Calculated properties

Sc₃Au₂In (space group P4/mmm) by HSE06 hybrid DFT -> computed band gap Eg 0.00 eV
Ga₂Al₂NP₃ (space group Cm), +2% biaxial strain in the (100) plane by HSE06 hybrid DFT -> computed band gap Eg 1.22 eV
AgCa₂AlTe₄ (space group I4̄2m) by r2SCAN+rVV10 -> computed band gap Eg 2.02 eV
InSiS₃ (space group P3̄1m), +2% uniaxial strain along [1-100] by DD-r2SCANH -> computed band gap Eg 2.54 eV